Simulation summary

| Crystal | Symmetry | Theory | Remark | Minimum optical phonon frequency ω_min at the Γ point (imaginary modes negative) [cm^-1] |
|---|---|---|---|---|
| NbPdNi2Si4 | Pm | SevenNet-l3i5 (machine-learned potential) | - | 109.7 |
| ZrBaS₄ | C2/c, no. 15 | SevenNet-l3i5 (machine-learned potential) | - | 25.27 |
| HfTaCr₂C₄ | P2/m, no. 10 | MACE-MPA-0 (machine-learned potential) | not the ground state | -85.03 |
| PtNbTiSi₃ | Amm2, no. 38 | PET-OMat-S (machine-learned potential) | - | 80.98 |